DFT results

Compound & Space group & Method & Result \\
\hline
YRuRhB2 & I-4m2 & r2SCAN & Y-4d N(EF) per eV per Y atom 0.19; Ru-4d N(EF) per eV per Ru atom 0.15; Rh-4d N(EF) per eV per Rh atom 0.092; B-2p N(EF) per eV per B atom 0.089 \\
Pd2AuAl2 & P4/mbm & r2SCAN & Pd-4d N(EF) per eV per Pd atom 0.20; Au-5d N(EF) per eV per Au atom 0.077; Al-3p N(EF) per eV per Al atom 0.35 \\
Sr3Au8Ga3 & C2/m & r2SCAN & Sr-4d N(EF) per eV per Sr atom 0.44; Au-5d N(EF) per eV per Au atom 0.079; Ga-4s N(EF) per eV per Ga atom 0.080; Ga-4p N(EF) per eV per Ga atom 0.63 \\
Hf4InAlN2 & P-6m2 & r2SCAN & Hf-5d N(EF) per eV per Hf atom 0.48; In-5s N(EF) per eV per In atom 0.010; In-5p N(EF) per eV per In atom 0.14; Al-3p N(EF) per eV per Al atom 0.16; N-2p N(EF) per eV per N atom 0.058 \\
Ba2SrCaPd & P4/mmm & r2SCAN & Ba-5d N(EF) per eV per Ba atom 0.87; Sr-4d N(EF) per eV per Sr atom 0.90; Ca-3d N(EF) per eV per Ca atom 0.30; Pd-4d N(EF) per eV per Pd atom 0.046 \\
Sc5AuGa4 & P4/mmm & r2SCAN & Sc-3d N(EF) per eV per Sc atom 0.72; Au-5d N(EF) per eV per Au atom 0.15; Ga-4s N(EF) per eV per Ga atom 0.036; Ga-4p N(EF) per eV per Ga atom 0.17 \\
ZrIr6Si4 & P-6m2 & r2SCAN & Zr-4d N(EF) per eV per Zr atom 0.56; Ir-5d N(EF) per eV per Ir atom 0.60; Si-3p N(EF) per eV per Si atom 0.13 \\
Sr3Pt2Si2 & Immm & r2SCAN & Sr-4d N(EF) per eV per Sr atom 0.60; Pt-5d N(EF) per eV per Pt atom 0.22; Si-3p N(EF) per eV per Si atom 0.69 \\